DFT results

With PBEsol, we obtain for the (110) surface of Li2CaBr4 (C2/m, #12) (film thickness 12.1 Å) an EA of 2.55 eV.